First-principles data

Within ωB97M-V//ωB97X-D3(BJ), the gas-phase fragmentation [V(OH)]⁻ → [OH]⁻ + V (remark: not checked against measurements; a ground state's spin is unsure) is found to have a reaction energy for dissociation at 0 K of 3.35 eV.
the gas-phase unimolecular decomposition of the VOBr2 cation to VBr2 + O⁺ was studied in ωB97M-V//ωB97X-D3(BJ) (remark: not checked against measurements; unsure, as CCSD(T) disagrees), where its reaction energy for dissociation at 0 K equals 9.36 eV.
the gas-phase dissociation CuCp(NH3)⁺ → CuCp⁺ + NH3 was studied in ωB97M-V//ωB97X-D3(BJ) (remark: not checked against measurements), where its reaction energy for dissociation at 0 K equals 2.19 eV.
Within ωB97M-V//ωB97X-D3(BJ), anion dissociation (C3F6⁻ → CF3CFCF + F⁻, gas phase) (parent molecule: hexafluoropropene) (remark: not checked against measurements) is found to have a reaction energy for dissociation at 0 K of 2.44 eV.
the gas-phase dissociation Hf(OMe)4(NHMe2)⁺ (in loosely held pieces) → Hf(OMe)3(NHMe2)⁺ + OCH3 was studied in ωB97M-V//ωB97X-D3(BJ) (remark: not checked against measurements; DFT may falsely share the charge between the ion's pieces), where its reaction energy for dissociation at 0 K equals 1.22 eV.
the gas-phase dissociation Bi(NMe2)3⁺ → Bi(NMe2)2⁺ + NMe2 was studied in ωB97M-V//ωB97X-D3(BJ) (remark: not checked against measurements), where its reaction energy for dissociation at 0 K equals 1.25 eV.
the gas-phase dissociation Te(tBu)2⁻ (in loosely held pieces) → Te(tBu) + tBu⁻ was studied in ωB97M-V//ωB97X-D3(BJ) (remark: not checked against measurements), where its reaction energy for dissociation at 0 K equals 2.13 eV.
the gas-phase fragmentation of precursor ion Se(CF3)2⁺ to product ion Se(CF3)⁺ and neutral CF3 was studied in ωB97M-V//ωB97X-D3(BJ) (remark: not checked against measurements), where its reaction energy for dissociation at 0 K equals 2.56 eV.
Within ωB97M-V//ωB97X-D3(BJ), F atom loss from the rearranged gas-phase RuO3F2⁺ ion to give RuO3F⁺ (remark: not checked against measurements; unsure, as CCSD(T) disagrees; the double hybrid and the other functionals disagree) is found to have a reaction energy for dissociation at 0 K of 2.30 eV.
H atom loss from the rearranged gas-phase NiPr2⁺ ion to give (CH3)2CHNC(CH3)2⁺ (parent molecule: diisopropylaminyl radical) was studied in ωB97M-V//ωB97X-D3(BJ) (remark: not checked against measurements), where its reaction energy for dissociation at 0 K equals 4.21 eV.
Within ωB97M-V//ωB97X-D3(BJ), the gas-phase formation of H⁻ and ClO from the loosely held adduct HOCl⁻ (remark: not checked against measurements) is found to have a reaction energy for dissociation at 0 K of 5.18 eV.
Within ωB97M-V//ωB97X-D3(BJ), the reaction ZnS⁺(g) → Zn(g) + S⁺(g) (remark: not checked against measurements) is found to have a reaction energy for dissociation at 0 K of 3.19 eV.